Simulation summary

Calculations on Ru$_2$CoO$_6$ (Cmmm, no. 65) with r2SCAN+U yield a ⟨q$_{Bader}$⟩(Co) of 1.63 e, a ⟨q$_{Bader}$⟩(Ru) of 2.09 e and a ⟨q$_{Bader}$⟩(O) of -0.97 e.

With DFT-r2SCAN, we obtain for AlCo$_4$Y (P$\bar{6}$m2, no. 187) a ⟨q$_{Bader}$⟩(Y) of 1.64 e, a ⟨q$_{Bader}$⟩(Co) of -0.78 e and a ⟨q$_{Bader}$⟩(Al) of 1.47 e.

With r2SCAN+rVV10, we obtain for Bi$_2$FrS$_4$ (P$\bar{1}$, no. 2) a ⟨q$_{Bader}$⟩(Fr) of 0.83 e, a ⟨q$_{Bader}$⟩(Bi) of 1.26 e and a ⟨q$_{Bader}$⟩(S) of -0.84 e.

Calculations on Fe$_5$YbP$_3$ (Pnma, no. 62) with DFT-r2SCAN yield a ⟨q$_{Bader}$⟩(Yb) of 1.42 e, a ⟨q$_{Bader}$⟩(Fe) of 0.43 e and a ⟨q$_{Bader}$⟩(P) of -1.19 e.

Calculations on LaInMo2O8 (P-3m1) with r2SCAN+U yield a ⟨q$_{Bader}$⟩(La) of 2.30 e, a ⟨q$_{Bader}$⟩(In) of 0.92 e, a ⟨q$_{Bader}$⟩(Mo) of 2.76 e and a ⟨q$_{Bader}$⟩(O) of -1.09 e.

With r2SCAN+rVV10, we obtain for Nb$_2$TaGa$_2$S$_6$ (R32, no. 155) a ⟨q$_{Bader}$⟩(Ga) of 0.63 e, a ⟨q$_{Bader}$⟩(Ta) of 1.73 e, a ⟨q$_{Bader}$⟩(Nb) of 1.56 e and a ⟨q$_{Bader}$⟩(S) of -1.02 e.

Calculations on Zn$_2$NbTi$_3$ (P4/mmm, no. 123) with DFT-r2SCAN yield a ⟨q$_{Bader}$⟩(Ti) of 0.94 e, a ⟨q$_{Bader}$⟩(Nb) of -0.72 e and a ⟨q$_{Bader}$⟩(Zn) of -1.06 e.

Calculations on AlAgTl$_2$F$_6$ (Fm$\bar{3}$m, no. 225) with DFT-r2SCAN yield a ⟨q$_{Bader}$⟩(Tl) of 0.89 e, a ⟨q$_{Bader}$⟩(Ag) of 0.80 e, a ⟨q$_{Bader}$⟩(Al) of 2.63 e and a ⟨q$_{Bader}$⟩(F) of -0.87 e.

With r2SCAN+U, we obtain for ReMoNa$_2$O$_6$ (P2$_1$/c, no. 14) a ⟨q$_{Bader}$⟩(Na) of 0.90 e, a ⟨q$_{Bader}$⟩(Mo) of 2.26 e, a ⟨q$_{Bader}$⟩(Re) of 2.98 e and a ⟨q$_{Bader}$⟩(O) of -1.17 e.

Calculations on Zn$_8$Rh$_4$Sc (I4/mmm, no. 139) with DFT-r2SCAN yield a ⟨q$_{Bader}$⟩(Sc) of 1.64 e, a ⟨q$_{Bader}$⟩(Rh) of -0.80 e and a ⟨q$_{Bader}$⟩(Zn) of 0.20 e.

Calculations on CaGeF$_6$ (R$\bar{3}$, no. 148) with DFT-r2SCAN yield a ⟨q$_{Bader}$⟩(Ca) of 1.73 e, a ⟨q$_{Bader}$⟩(Ge) of 2.83 e and a ⟨q$_{Bader}$⟩(F) of -0.76 e.

Calculations on Au$_6$La$_5$Sr (Cmmm, no. 65) with DFT-r2SCAN yield a ⟨q$_{Bader}$⟩(Sr) of 1.34 e, a ⟨q$_{Bader}$⟩(La) of 1.50 e and a ⟨q$_{Bader}$⟩(Au) of -1.48 e.

With DFT-r2SCAN, we obtain for Mg2Ir3Sn (Cmmm) a ⟨q$_{Bader}$⟩(Mg) of 1.63 e, a ⟨q$_{Bader}$⟩(Ir) of -1.41 e and a ⟨q$_{Bader}$⟩(Sn) of 0.97 e.

With DFT-r2SCAN, we obtain for Ag6PdF8 (P-31m) a ⟨q$_{Bader}$⟩(Ag) of 0.76 e, a ⟨q$_{Bader}$⟩(Pd) of 1.22 e and a ⟨q$_{Bader}$⟩(F) of -0.72 e.

Calculations on Ga$_2$Y$_2$Ca (P4/mbm, no. 127) with DFT-r2SCAN yield a ⟨q$_{Bader}$⟩(Ca) of 1.19 e, a ⟨q$_{Bader}$⟩(Y) of 1.41 e and a ⟨q$_{Bader}$⟩(Ga) of -1.97 e.

With DFT-r2SCAN, we obtain for Al$_7$Cu$_2$Hf$_3$ (R$\bar{3}$m, no. 166) a ⟨q$_{Bader}$⟩(Hf) of 1.09 e, a ⟨q$_{Bader}$⟩(Cu) of -2.68 e and a ⟨q$_{Bader}$⟩(Al) of 0.30 e.